Computed values

TiCuAl₂ in P4/mmm, No. 123 by r2SCAN → electronic DOS at the Fermi energy 0.52 per eV per atom
Ba₂Pd₃Sn₅ in Ibam, No. 72 by r2SCAN → electronic DOS at the Fermi energy 0.38 per eV per atom
SrZnAs₂ in Pnma, No. 62 by r2SCAN → electronic DOS at the Fermi energy 0.059 per eV per atom
HfTiIrPd in F-43m, No. 216 by r2SCAN → electronic DOS at the Fermi energy 0.88 per eV per atom
La₄IrPtI₂ in P2/m, No. 10 by r²SCAN+rVV10 → electronic DOS at the Fermi energy 0.60 per eV per atom
ScPd₈Al₂ in Immm, No. 71 by r2SCAN → electronic DOS at the Fermi energy 0.31 per eV per atom
Hg₂TcF₅ in C2/m, No. 12 by r²SCAN+rVV10 → electronic DOS at the Fermi energy 0.11 per eV per atom
Sc₆SiSe₂S₃ in C2/m, No. 12 by r2SCAN → electronic DOS at the Fermi energy 0.43 per eV per atom
LaAuInGa₂ in Imm2, No. 44 by r2SCAN → electronic DOS at the Fermi energy 0.26 per eV per atom
Sc₅TiRu₆ in Immm, No. 71 by r2SCAN → electronic DOS at the Fermi energy 0.66 per eV per atom
Hf₃PdZn₂ in P4mm, No. 99 by r2SCAN → electronic DOS at the Fermi energy 0.51 per eV per atom
NiPt₂Zn in Pmmm, No. 47 by r2SCAN → electronic DOS at the Fermi energy 0.41 per eV per atom
Rh6IrAl in P4/mmm by r2SCAN → electronic DOS at the Fermi energy 0.76 per eV per atom
Sc₄Zr₂Sn₃N₃ in C2/c, No. 15 by r2SCAN → electronic DOS at the Fermi energy 0.32 per eV per atom
Rh₄Pt₅Zn in P4/mmm, No. 123 by r2SCAN → electronic DOS at the Fermi energy 1.25 per eV per atom
Cr₄Ir₅Zn in P4/mmm, No. 123 by r2SCAN → electronic DOS at the Fermi energy 0.96 per eV per atom